SrV10O15 (space group Cmce), +3% uniaxial strain along [010] / GAM (remark: doubtful; without LO-TO splitting) / highest zone-center phonon frequency 495 cm-1
Sr2BiI (space group P4/mmm) / PET-OMat-S (machine-learned potential) (remark: without LO-TO splitting) / highest zone-center phonon frequency 118 cm-1